Formula; Symmetry; Case; Theory; Remark; Result
MgZn2-type Na2Ba; -; cell and coordinates from the r²SCAN meta-GGA; r2SCAN; a lower, magnetic state may exist; "ballistic conductance per unit area across the (0001) plane 0.141 ×10¹⁵ S/m²; ballistic conductance per unit area across the (10-10) plane 0.205 ×10¹⁵ S/m²; ballistic conductance per unit area across the (11-20) plane 0.211 ×10¹⁵ S/m²; ballistic conductance per unit area across the (10-11) plane 0.202 ×10¹⁵ S/m²"
NbIr; Pmma; relaxed using the r2SCAN functional, b the shortest axis and a the longest; r2SCAN with spin–orbit coupling; -; "ballistic conductance per unit area across the (001) plane 0.784 ×10¹⁵ S/m²; ballistic conductance per unit area across the (100) plane 0.623 ×10¹⁵ S/m²; ballistic conductance per unit area across the (010) plane 0.950 ×10¹⁵ S/m²; ballistic conductance per unit area across the (110) plane 0.952 ×10¹⁵ S/m²; ballistic conductance per unit area across the (101) plane 0.786 ×10¹⁵ S/m²; ballistic conductance per unit area across the (011) plane 0.974 ×10¹⁵ S/m²"
SrAu3In3; Pmmn; r²SCAN geometry, a < b < c setting; LAK; -; "ballistic conductance per unit area across the (001) plane 0.331 ×10¹⁵ S/m²; ballistic conductance per unit area across the (100) plane 0.482 ×10¹⁵ S/m²; ballistic conductance per unit area across the (010) plane 0.402 ×10¹⁵ S/m²; ballistic conductance per unit area across the (110) plane 0.461 ×10¹⁵ S/m²; ballistic conductance per unit area across the (101) plane 0.456 ×10¹⁵ S/m²; ballistic conductance per unit area across the (011) plane 0.376 ×10¹⁵ S/m²"
Heusler LiAg2In; -; cell and coordinates from the r²SCAN meta-GGA; HSE06; -; "ballistic conductance per unit area across the (001) plane 0.803 ×10¹⁵ S/m²; ballistic conductance per unit area across the (110) plane 0.774 ×10¹⁵ S/m²; ballistic conductance per unit area across the (111) plane 0.802 ×10¹⁵ S/m²"
η-TiNi3; -; cell and coordinates from the r²SCAN meta-GGA; r2SCAN; -; "ballistic conductance per unit area across the (0001) plane 0.200 ×10¹⁵ S/m²; ballistic conductance per unit area across the (10-10) plane 0.132 ×10¹⁵ S/m²; ballistic conductance per unit area across the (11-20) plane 0.133 ×10¹⁵ S/m²; ballistic conductance per unit area across the (10-11) plane 0.149 ×10¹⁵ S/m²"
divanadium phosphide (V2P); Pnma; DFT-r2SCAN optimised structure, b0 < a0 < c0; PBEsol; -; "ballistic conductance per unit area across the (001) plane 0.592 ×10¹⁵ S/m²; ballistic conductance per unit area across the (100) plane 0.710 ×10¹⁵ S/m²; ballistic conductance per unit area across the (010) plane 0.589 ×10¹⁵ S/m²; ballistic conductance per unit area across the (110) plane 0.620 ×10¹⁵ S/m²; ballistic conductance per unit area across the (101) plane 0.664 ×10¹⁵ S/m²; ballistic conductance per unit area across the (011) plane 0.589 ×10¹⁵ S/m²"
Ti3B4; Immm; -; LAK; not checked against measurements; "ballistic conductance per unit area across the (111) plane 0.605 ×10¹⁵ S/m²; ⟨G/A⟩ in the ballistic limit, averaged over all plane normals 0.528 ×10¹⁵ S/m²"
YIrGe; Pnma; DFT-r2SCAN optimised structure, b0 < a0 < c0; LAK; -; "ballistic conductance per unit area across the (001) plane 0.218 ×10¹⁵ S/m²; ballistic conductance per unit area across the (100) plane 0.200 ×10¹⁵ S/m²; ballistic conductance per unit area across the (010) plane 0.272 ×10¹⁵ S/m²; ballistic conductance per unit area across the (110) plane 0.257 ×10¹⁵ S/m²; ballistic conductance per unit area across the (101) plane 0.216 ×10¹⁵ S/m²; ballistic conductance per unit area across the (011) plane 0.281 ×10¹⁵ S/m²"
Sc3RhC4; Immm; r²SCAN geometry, a < b < c setting; r2SCAN; the lattice has imaginary phonons at 295 K in one or more functionals; ballistic conductance per unit area across the (111) plane 0.488 ×10¹⁵ S/m²
Ta4N5; I4/m; r2SCAN structure; PBEsol; -; "ballistic conductance per unit area across the (001) plane 0.760 ×10¹⁵ S/m²; ballistic conductance per unit area across the (100) plane 0.265 ×10¹⁵ S/m²; ballistic conductance per unit area across the (110) plane 0.276 ×10¹⁵ S/m²; ballistic conductance per unit area across the (101) plane 0.694 ×10¹⁵ S/m²; ballistic conductance per unit area across the (111) plane 0.644 ×10¹⁵ S/m²"
scandium monogermanide (ScGe); Cmcm; -; r2SCAN with spin–orbit coupling; not checked against measurements; "ballistic conductance per unit area across the (111) plane 0.562 ×10¹⁵ S/m²; ⟨G/A⟩ in the ballistic limit, averaged over all plane normals 0.472 ×10¹⁵ S/m²"
ThCr2Si2-type LaIr2Si2; -; cell and coordinates from the r²SCAN meta-GGA; PBEsol; -; "ballistic conductance per unit area across the (001) plane 0.535 ×10¹⁵ S/m²; ballistic conductance per unit area across the (100) plane 0.324 ×10¹⁵ S/m²; ballistic conductance per unit area across the (110) plane 0.312 ×10¹⁵ S/m²; ballistic conductance per unit area across the (101) plane 0.369 ×10¹⁵ S/m²; ballistic conductance per unit area across the (111) plane 0.343 ×10¹⁵ S/m²"
NbPd2; Immm; r²SCAN geometry, a < b < c setting; LAK; -; ballistic conductance per unit area across the (111) plane 0.993 ×10¹⁵ S/m²
La3Pd4Ge4; Immm; r²SCAN geometry, a < b < c setting; PBEsol; -; ballistic conductance per unit area across the (111) plane 0.487 ×10¹⁵ S/m²
lutetium monosilicide (LuSi); Cmcm; -; HSE06; not checked against measurements; "ballistic conductance per unit area across the (111) plane 0.571 ×10¹⁵ S/m²; ⟨G/A⟩ in the ballistic limit, averaged over all plane normals 0.468 ×10¹⁵ S/m²"
Sr3In4Pb; Cmcm; r²SCAN geometry, a < b < c setting; PBEsol; -; "ballistic conductance per unit area across the (001) plane 0.0959 ×10¹⁵ S/m²; ballistic conductance per unit area across the (100) plane 0.148 ×10¹⁵ S/m²; ballistic conductance per unit area across the (010) plane 0.111 ×10¹⁵ S/m²; ballistic conductance per unit area across the (110) plane 0.143 ×10¹⁵ S/m²; ballistic conductance per unit area across the (101) plane 0.146 ×10¹⁵ S/m²; ballistic conductance per unit area across the (011) plane 0.109 ×10¹⁵ S/m²"